Ni substituting for Al at the Σ5 (210)[001] symmetric tilt grain boundary in CsCl-type NiAl, one antisite atom per 0.73 nm²; GGA-PBEsol (remark: not checked against measurements); segregation energy from a substitutional site in bulk NiAl (negative if bound) (most stable site) -0.27 eV